DFT results

Formula	System	Theory	Remark	Result
Sb-substituted 3C-SiC (F-43m) at a doping level of 1.8×10²¹ atoms/cm³ (3.7% of Si lattice positions)	periodic array of neutral dopants, at the undoped r2SCAN lattice, no spin-orbit coupling	TASK on r2SCAN geometries	the same calculation in HSE06 missed its lab check	E_F relative to the VB edge 2.681 eV; electron Drude effective mass 0.357 mₑ; unscreened plasma frequency 2.63 eV
P-doped Si₃Ge (P-4m2, 1.56% of Ge sites substituted, 1.9×10²⁰ cm⁻³)	ordered alloy, periodic array of neutral dopants, at the undoped r2SCAN lattice, no spin-orbit coupling	TASK on r2SCAN geometries	the same calculation in HSE06 missed its lab check; the sampled k-points may miss some valleys	E_F relative to the VB edge 0.997 eV; electron Drude effective mass 0.449 mₑ; unscreened plasma frequency 0.760 eV
InAs (F-43m) with Te on 6.25% of the As sites (1.1×10²¹ cm⁻³)	periodic array of neutral dopants, at the undoped r2SCAN+rVV10 lattice, no spin-orbit coupling	HSE06 on r2SCAN geometries	this method missed its lab check; the sampled k-points may miss some valleys	E_F relative to the VB edge 1.892 eV; increase in the optical absorption threshold energy 1.628 eV; electron Drude effective mass 0.247 mₑ; unscreened plasma frequency 2.49 eV
GaN (space group P63mc) doped with 2.7×10²¹ cm⁻³ Si (6.25% of the Ga sublattice)	periodic array of neutral dopants, at the undoped r2SCAN lattice, no spin-orbit coupling	r2SCAN meta-GGA	the same calculation in HSE06 missed its lab check; the Fermi level is uncertain	E_F relative to the VB edge 4.071 eV; increase in the optical absorption threshold energy 2.069 eV
heavily niobium-doped SnO₂ (P42/mnm) with 3.12% tin-site substitution (8.6×10²⁰ cm⁻³)	periodic array of neutral dopants, at the undoped r2SCAN lattice, no spin-orbit coupling	TASK on r2SCAN geometries	the same calculation in HSE06 missed its lab check; dopant states pin the Fermi level, so the carrier count is an estimate	E_F relative to the VB edge 3.223 eV; increase in the optical absorption threshold energy 0.644 eV
Ge (Fd-3m) with Te on 3.12% of the Ge sites (1.4×10²¹ cm⁻³)	periodic array of neutral dopants, at the undoped r2SCAN lattice, no spin-orbit coupling, conduction band edge taken at L	r2SCAN meta-GGA	the same calculation in HSE06 missed its lab check; the sampled k-points may miss some valleys	E_F relative to the VB edge 1.040 eV; increase in the optical absorption threshold energy 0.720 eV; electron Drude effective mass 0.249 mₑ; unscreened plasma frequency 3.89 eV
In2O3 (Ia-3) with Si on 6.25% of the In sites (1.9×10²¹ cm⁻³)	periodic array of neutral dopants, site beside 6 O, at the undoped r2SCAN lattice, site symmetry -3, no spin-orbit coupling	LAK on r2SCAN geometries	the same calculation in HSE06 missed its lab check; another form is close in energy, and other methods may prefer it	E_F relative to the VB edge 3.423 eV; increase in the optical absorption threshold energy 1.533 eV; electron Drude effective mass 0.478 mₑ; unscreened plasma frequency 2.35 eV
InP (F-43m) with Se replacing 1.56% of the P atoms (3.1×10²⁰ cm⁻³)	periodic array of neutral dopants, at the undoped r2SCAN+rVV10 lattice, no spin-orbit coupling	LAK on r2SCAN geometries	the same calculation in HSE06 missed its lab check; the sampled k-points may miss some valleys	E_F relative to the VB edge 2.315 eV; increase in the optical absorption threshold energy 0.798 eV; electron Drude effective mass 0.284 mₑ; unscreened plasma frequency 1.22 eV
ZnO:Hf (P6_3mc, N_Hf = 8.8×10²⁰ cm⁻³, substitutional on 2.08% of the Zn sublattice)	periodic array of neutral dopants, at the undoped r2SCAN lattice, no spin-orbit coupling	HSE06 on r2SCAN geometries	this method missed its lab check	E_F relative to the VB edge 3.807 eV; increase in the optical absorption threshold energy 1.482 eV; electron Drude effective mass 0.484 mₑ; unscreened plasma frequency 2.24 eV
antimony-doped germanium (Fd-3m) with a substitutional dopant concentration of 8.1×10²⁰ cm⁻³ (1.85 at.%)	periodic array of neutral dopants, at the undoped r2SCAN lattice, no spin-orbit coupling, conduction band edge taken at L	HSE06 on r2SCAN geometries	this method missed its lab check; the sampled k-points may miss some valleys	E_F relative to the VB edge 1.151 eV; increase in the optical absorption threshold energy 0.473 eV; electron Drude effective mass 0.175 mₑ; unscreened plasma frequency 2.52 eV
SnO₂ (P42/mnm) doped on the Sn site at an atomic ratio Ta/(Ta+Sn) of 6.25% (1.7×10²¹ cm⁻³)	periodic array of neutral dopants, at the undoped r2SCAN lattice, no spin-orbit coupling	LAK on r2SCAN geometries	the same calculation in HSE06 missed its lab check; the band is ill-defined, so it's taken as rigid; the Fermi level is uncertain; dopant states pin the Fermi level, so the carrier count is an estimate	E_F relative to the VB edge 3.706 eV; increase in the optical absorption threshold energy 1.725 eV
ZnO:F (P6_3mc, N_F = 8.8×10²⁰ cm⁻³, substitutional on 2.08% of the O sublattice)	periodic array of neutral dopants, at the undoped r2SCAN lattice, no spin-orbit coupling	HSE06 on r2SCAN geometries	this method missed its lab check	E_F relative to the VB edge 3.415 eV; increase in the optical absorption threshold energy 1.025 eV; electron Drude effective mass 0.415 mₑ; unscreened plasma frequency 1.71 eV
β-phase Ga₂O₃ (C2/m) doped on O sites to Cl/(Cl + O) = 1.67 at.% (9.5×10²⁰ Cl atoms/cm³)	periodic array of neutral dopants, site beside 3 Ga (1 of them tetrahedral), at the undoped r2SCAN lattice, no spin-orbit coupling	r2SCAN meta-GGA	the same calculation in HSE06 missed its lab check	E_F relative to the VB edge 4.001 eV; increase in the optical absorption threshold energy 1.043 eV; electron Drude effective mass 0.429 mₑ; unscreened plasma frequency 1.75 eV
InAs (F-43m) with Se replacing 1.56% of the As atoms (2.8×10²⁰ cm⁻³)	periodic array of neutral dopants, at the undoped r2SCAN+rVV10 lattice, no spin-orbit coupling	LAK on r2SCAN geometries	the same calculation in HSE06 missed its lab check; the sampled k-points may miss some valleys	E_F relative to the VB edge 1.648 eV; increase in the optical absorption threshold energy 1.140 eV; electron Drude effective mass 0.246 mₑ; unscreened plasma frequency 1.25 eV
P-substituted 3C-SiC (F-43m) at a doping level of 3.0×10²¹ atoms/cm³ (6.25% of Si lattice positions)	periodic array of neutral dopants, at the undoped r2SCAN lattice, no spin-orbit coupling	LAK on r2SCAN geometries	the same calculation in HSE06 missed its lab check	E_F relative to the VB edge 2.978 eV; electron Drude effective mass 0.429 mₑ; unscreened plasma frequency 3.12 eV
β-Ga2O3 (C2/m) with Br on 5.56% of the O sites (3.2×10²¹ cm⁻³)	periodic array of neutral dopants, site beside 3 Ga (1 of them tetrahedral), at the undoped r2SCAN lattice, no spin-orbit coupling	HSE06 on r2SCAN geometries	this method missed its lab check; forms that distort the whole host were lower	E_F relative to the VB edge 5.359 eV; increase in the optical absorption threshold energy 1.234 eV; electron Drude effective mass 0.592 mₑ; unscreened plasma frequency 2.72 eV